ZrS2, two-dimensional (2D) nanosheet; r2SCAN; conduction band minimum below the vacuum level: 5.23 eV
MgCl2, two-dimensional (2D) nanosheet; HSE06@PBE; conduction band minimum below the vacuum level: 1.74 eV
PtSe2, two-dimensional (2D) nanosheet, uniaxial strain of +1% in the sheet plane, transverse to the shortest primitive vector; HSE06@PBE; conduction band minimum below the vacuum level: 4.19 eV
NiCl2, two-dimensional (2D) nanosheet, biaxial strain ε_∥ = +2.4%; PBE; conduction band minimum below the vacuum level: 5.61 eV